Computed values

SCAN predicts that Mo5Nb2Ti (space group Cm, no. 8) has a density of states within about 0.2 eV of the Fermi level of 0.653 states/eV per atom.